First-principles data

InSbS (R-3m, no. 166) | r²SCAN+rVV10 | formation energy: -0.4 eV per atom